SnMgPb$_{2}$Te$_{4}$ (No. 160), -2% isotropic strain within the (11$\bar{2}$0) plane
functional: r2SCAN meta-GGA
calculated band gap: 0.41 eV

TiAg$_{2}$MgS$_{4}$ (No. 121)
functional: vdW-DF3-opt1
calculated band gap: 1.13 eV

InTa$_{4}$C$_{2}$P (No. 187)
functional: HSE06 hybrid DFT
calculated band gap: 0.00 eV

Hg$_{2}$SrSi$_{2}$ (No. 139)
functional: PBEsol+D3(BJ)
calculated band gap: 0.00 eV

Na2SnZrS4 (P2/m)
functional: M06-SX
calculated band gap: 0.41 eV

Al$_{6}$BAs$_{7}$ (No. 160), lattice fixed to that of Al$_{6}$BP$_{7}$
functional: TASK
calculated band gap: 1.21 eV

SnSi$_{3}$ (No. 44)
functional: HSE06 hybrid DFT
calculated band gap: 0.69 eV

MoPt2-type Pt$_{2}$V
functional: r2SCAN+rVV10
calculated band gap: 0.00 eV

PbHgSn$_{4}$S$_{2}$Te$_{4}$ (No. 8)
functional: r2SCAN0
calculated band gap: 0.99 eV

FeTaO4 (F222)
functional: r2SCAN-L
calculated band gap: 1.38 eV

CaLi$_{2}$Na$_{2}$P$_{2}$ (No. 166), uniaxial strain ∥ [1$\bar{1}$00]: -1.6%
functional: GGA-PBEsol
calculated band gap: 1.09 eV

TiPdCu (I4mm)
functional: HSE06 hybrid DFT
calculated band gap: 0.00 eV

Al$_{2}$BP$_{2}$As (No. 119), uniaxial strain ∥ [100]: +2%
functional: TASK
calculated band gap: 1.22 eV

MgHg$_{5}$S$_{4}$Te$_{2}$ (No. 156)
functional: HSE06 hybrid DFT
calculated band gap: 0.00 eV

TlMn$_{2}$AgTe$_{4}$ (No. 121)
functional: MS0
calculated band gap: 0.80 eV

AuAgBa$_{2}$AsP (No. 8)
functional: r2SCAN+SOC
calculated band gap: 0.00 eV

RuGe$_{2}$ (No. 12), uniaxial strain ∥ [100]: +1%
functional: GGA-PBEsol
calculated band gap: 0.00 eV

NiTe (No. 166), uniaxial strain ∥ [1$\bar{1}$00]: -2%
functional: HSE06+D3(BJ)
calculated band gap: 0.00 eV

AgPt5 (P4/mmm)
functional: optB88-vdW
calculated band gap: 0.00 eV

ZrPd2Au (I4/mmm)
functional: HSE06 hybrid DFT
calculated band gap: 0.00 eV

Pt$_{4}$HfSe$_{9}$Te (No. 156), +1.6% isotropic strain within the (0001) plane
functional: DFT-LDA
calculated band gap: 0.00 eV

bcc Ba, +3% isotropic strain within the (001) plane
functional: HSEsol
calculated band gap: 0.00 eV
experiment: unstrained Ba (bcc, Im-3m): band gap = 0 eV (a metal, no gap)

Si4CGe3 (P-4m2)
functional: HSE06 hybrid DFT
calculated band gap: 0.00 eV

Mo$_{2}$TiHfSi$_{4}$ (No. 6)
functional: rev-vdW-DF2
calculated band gap: 0.00 eV